DFT results

trigonal Cs₃BaMg₂F₉ in P3̄m1 by r2SCAN shifted to the HSE06 gap -> refractive index at 589 nm (across c) 1.53, refractive index at 589 nm (along c) 1.54
monoclinic InRuO₄ in P2/c by r2SCAN shifted to the HSE06 gap -> refractive index at 589 nm (at 32° from a) 2.86, refractive index at 589 nm (along b) 2.96, refractive index at 589 nm (at 35° from c) 3.06
C7H6MnN4O2 in P21/c by r2SCAN+rVV10 shifted to the HSE06 gap -> refractive index at 589 nm (at 33° from c) 1.89, refractive index at 589 nm (along b) 1.98, refractive index at 589 nm (at 18° from a) 2.11
rhombohedral NaTlSn₂F₆ in R3 by r2SCAN+rVV10 shifted to the HSE06 gap -> refractive index at 589 nm (across c) 1.79, refractive index at 589 nm (along c) 1.80
monoclinic Tl₃UI₂F₆ in C2/m by r2SCAN+U shifted to the HSE06 gap -> refractive index at 589 nm (nearly perpendicular to the bc plane) 1.90, refractive index at 589 nm (along b) 1.98, refractive index at 589 nm (at 6° from c) 2.13
monoclinic C₁₀H₁₀Cl₄I₂N₂O₂U in C2/m by r2SCAN+rVV10 shifted to the HSE06 gap -> refractive index at 589 nm (at 43° from a) 1.68, refractive index at 589 nm (along b) 1.86, refractive index at 589 nm (at 30° from c) 2.05
monoclinic CsLiBaBr₄ in P2₁/m by r2SCAN+rVV10 shifted to the HSE06 gap -> refractive index at 589 nm (along b) 1.77, refractive index at 589 nm (perpendicular to the bc plane) 1.78, refractive index at 589 nm (along c) 1.80
monoclinic Au(HF₂)F₄ in C2 by r2SCAN+rVV10 shifted to the HSE06 gap -> refractive index at 589 nm (at 33° from a) 1.81, refractive index at 589 nm (along b) 1.82, refractive index at 589 nm (at 39° from c) 1.96
NaCdVO4 in Cmcm by r2SCAN shifted to the HSE06 gap -> refractive index at 589 nm (along a) 1.93, refractive index at 589 nm (along b) 2.00, refractive index at 589 nm (along c) 2.02
orthorhombic FrNa₂P in Pmmn by r2SCAN+rVV10 shifted to the HSE06 gap -> refractive index at 589 nm (along a) 2.83, refractive index at 589 nm (along b) 2.78, refractive index at 589 nm (along c) 3.26
monoclinic HoP₃O₉ in Cc by r2SCAN shifted to the HSE06 gap -> refractive index at 589 nm (along b) 1.56, refractive index at 589 nm (nearly perpendicular to the ab plane) 1.56, refractive index at 589 nm (at 6° from a) 1.57
trigonal La₂NiSiI₂ in P3m1 by r2SCAN+rVV10 shifted to the HSE06 gap -> refractive index at 589 nm (across c) 3.37, refractive index at 589 nm (along c) 3.59
monoclinic HgGaAlTe₂Se₂ in C2 by r2SCAN+rVV10 shifted to the HSE06 gap -> refractive index at 589 nm (along a) 3.10, refractive index at 589 nm (along b) 3.32, refractive index at 589 nm (perpendicular to the ab plane) 3.46
monoclinic Sr₂Ti₆O₁₁N₂ in Cm by r2SCAN shifted to the HSE06 gap -> refractive index at 589 nm (at 13° from a) 2.30, refractive index at 589 nm (at 22° from c) 2.43, refractive index at 589 nm (along b) 2.55
monoclinic Gd₂Si₂O₇ (gadolinium pyrosilicate) in C2/m by r2SCAN shifted to the HSE06 gap -> refractive index at 589 nm (at 4° from c) 1.72, refractive index at 589 nm (along b) 1.77, refractive index at 589 nm (nearly perpendicular to the bc plane) 1.78
triclinic C₁₂H₁₄Cl₄N₄O₂Pt in P1̄ by r2SCAN+rVV10 shifted to the HSE06 gap -> refractive index at 589 nm (at 29° from b) 1.73, refractive index at 589 nm (at 27° from a) 2.01, refractive index at 589 nm (at 14° from c) 2.11